Compound	Space group	Case	Method	Remark	Result
gas-phase dissociative ionization e⁻ + SnMeF3 → SnMeF2⁺ + F + 2 e⁻	-	-	B2GP-PLYP-D3(BJ)//ωB97X-D3(BJ)	not checked against measurements	thermochemical reaction threshold ΔE(0 K) 13.18 eV
the reaction CH2CHCCH2* → CH2CHCCH* + H* on Ir(211)	-	-	harmonic transition-state theory on rev-vdW-DF2	this method missed its lab check on barriers	log10(k_1/s⁻¹), forward step, T = 200 °C 8.9; log10(k_1/s⁻¹), forward step, T = 300 °C 9.6; log10(k_1/s⁻¹), forward step, T = 400 °C 10.1; log10 of the reverse rate coefficient in s⁻¹ per surface site at 300 °C, for unit coverages of the reacting species 4.2
YGa2	P6/mmm, #191	DFT-r2SCAN optimised crystal structure	HSE06 + Boltzmann transport with a constant relaxation time	the same calculation in r2SCAN missed its lab check on Hall coefficients for a constant mean free path; the lattice has imaginary phonons at 295 K in one or more functionals	initial slope dρ_H/dB of the ordinary Hall resistivity for B ∥ a at 295 K (negative if electron-like) 1.66 ×10⁻¹⁰ m³/C; low-field ordinary R_H (295 K, H ∥ c) 3.23 ×10⁻¹⁰ m³/C; direction-averaged ordinary low-field Hall coefficient R_H at 295 K (negative for electrons) 2.18 ×10⁻¹⁰ m³/C
amorphous multicomponent oxide with In, Ga and Zn cations in a mole ratio of 5:1:6	-	O atom (bonded to 2 In and 1 Ga; to 1 In, 1 Ga and 1 Zn without the defect; 3.82 Å from the defect) at an O vacancy holding two H (charge 0; as two H on metals; the missing O was bonded to 2 In and 1 Ga; nearest metals Ga at 1.8 Å, In at 2.1 Å, Zn at 3.0 Å, In at 3.2 Å and Zn at 3.4 Å)	LAK on r2SCAN geometries	such values missed their lab check; a learned potential made the glass; includes a lasting rearrangement of the glass	¹⁷O quadrupole coupling constant (C_Q) 5.18 MHz
dissociation of adsorbed CH2CHCHC into CHCHCHC* and H* on Al-terminated RuAl(100)	-	-	rev-vdW-DF2	-	C-H bond length in the transition state (breaking bond) 1.45 Å; magnitude of the imaginary frequency at the transition state in the rigid-slab approximation 1015 cm⁻¹; net atomic Bader charges summed over the adsorbate in the transition state -2.60 e; ΔZPE‡ (forward) -0.18 eV
antipolar orthorhombic (Pbca) ZrO2 with Cr on 12.5% of the cation sites and compensating vacancies on 3.12% of the O sites	-	stress-free, one quasi-random Zr28Cr4O62 cell	r2SCAN+rVV10	-	mean Bader charge on Cr atoms 1.87 e; mean Bader charge on Zr atoms 2.68 e; mean Bader charge on O atoms -1.33 e
gaseous HfCp2Me	-	name: bis(cyclopentadienyl)(methyl)hafnium	PBE0-D3(BJ)//ωB97X-D3(BJ)	not checked against measurements	IE_v 5.63 eV; first adiabatic ionization energy 5.59 eV
dissociation of adsorbed SiClF2 into SiClF* and F* on Si-terminated NiSi2(111)	-	-	RPBE//rev-vdW-DF2	-	forward barrier E_a,fwd, referenced to the adsorbed reactant 1.17 eV
(001) silicon with a nitrided SiO2 dielectric	-	mean line of the regular Si atoms inside the amorphous SiO2 in a stack	PBEsol ΔSCF on HSE06 geometries	one small model of the interface; includes this model's interface dipole	BE(Si 2p) from the valence-band edge E_V of Si after calibration against a single measured line 103.36 eV
gas-phase dissociative electron attachment e⁻ + AuMe(PF3) → AuMe⁻ + PF3	-	-	PBE0-D3(BJ)//ωB97X-D3(BJ)	not checked against measurements	thermochemical reaction threshold ΔE(0 K) 0.90 eV
[Co(C4H5O6)(H2O)4]⁺(aq)	-	octahedral, quartet, ligand bound by 1 alcohol OH and 1 carboxyl O, protonated at alcohol O, carboxyl O and coordinated alcohol O; ligand, in any protonation state: L-tartrate	ωB97M-V/SMD//B3LYP-D4 with no outer waters	-	intrinsic atomic orbital (IAO) charge of the Co atom 1.43 e; intrinsic atomic orbital charge on the L-tartrate ligand -0.74 e; ⟨q_IAO⟩ of the H₂O ligands 0.08 e; most positive IAO partial charge among the hydrogen atoms 0.435 e; spin population on Co 2.80
α-Al2O3	-	aluminum-site vacancy (V_Al), charge 0, spin 3/2, about C3 symmetry, nucleus: Al with 6 O at 1.82 to 1.98 Å, 1.93 Å from the atom with the most spin, mean of 3 alike	HSE06 hybrid DFT	the ground state is unsure	²⁷Al nuclear quadrupole coupling constant (NQCC) 3.12 MHz; quadrupolar asymmetry parameter η_Q 0.64; Voronoi atomic spin population ρ -0.006 electrons; site-projected net spin of s character (PAW sphere) -0.003 electrons; l = 1 component of the spin population in the atom's PAW sphere -0.004 electrons